DFT results

| Crystal | Space group | Method | Result | observed |
|---|---|---|---|---|
| Cu3Au-type Pt3Cd | - | DFT (r2SCAN) | density 18.05 g/cm³; energy above competing phases -1 meV/atom; cohesive energy 4.75 eV/atom; states at Fermi level 1.03 per eV per atom | - |
| Ga3Ir(NO2)4(NO3)16 | P1 | r²SCAN+rVV10 | density 2.70 g/cm³; energy above competing phases 29 meV/atom; cohesive energy 3.80 eV/atom | - |
| arsenopyrite-type RuSbS | - | r²SCAN+rVV10 | density 7.69 g/cm³; energy above competing phases -36 meV/atom; cohesive energy 4.72 eV/atom | density = 7.76 g/cm³ (arsenopyrite type, 298 K, X-ray density) |
| y-Y2Si2O7 | - | r²SCAN+rVV10 | density 4.11 g/cm³; energy above competing phases 8 meV/atom; cohesive energy 7.03 eV/atom | Y2Si2O7 (keiviite, monoclinic, thortveitite group, C2/m): density = 4.05 g/cm³ |
| vanadium manganese silicide V3Mn3Si2 | R32 | DFT (r2SCAN) | density 6.46 g/cm³; energy above competing phases 33 meV/atom; cohesive energy 4.54 eV/atom; states at Fermi level 0.65 per eV per atom | - |
| Th5Rh2 | C2/c | DFT (r2SCAN) | density 11.55 g/cm³; energy above competing phases 42 meV/atom; cohesive energy 6.34 eV/atom; states at Fermi level 1.07 per eV per atom | - |
| Zn2SiSe4 | I-4 | DFT (r2SCAN) | density 4.83 g/cm³; energy above competing phases 25 meV/atom; cohesive energy 3.22 eV/atom | - |
| SrLa4Pt4 intermetallic | Pnma | DFT (r2SCAN) | density 9.90 g/cm³; energy above competing phases 48 meV/atom; cohesive energy 5.55 eV/atom; states at Fermi level 0.75 per eV per atom | - |
| BiAsTe3 | Pnma | r²SCAN+D4 | density 6.62 g/cm³; energy above competing phases 43 meV/atom | - |
| Th2AgZn3 intermetallic | Pmm2 | r²SCAN+rVV10 | density 9.88 g/cm³; energy above competing phases 19 meV/atom; cohesive energy 3.71 eV/atom; states at Fermi level 0.89 per eV per atom | - |
| CuNb2S4 | P3m1 | r²SCAN+rVV10 | density 5.05 g/cm³; energy above competing phases 33 meV/atom; cohesive energy 5.39 eV/atom; states at Fermi level 0.36 per eV per atom | - |
| copper chromium tantalum sulfide Cu2Cr3TaS8 | R-3m | DFT (r2SCAN) | density 4.86 g/cm³; energy above competing phases -29 meV/atom; cohesive energy 4.51 eV/atom | - |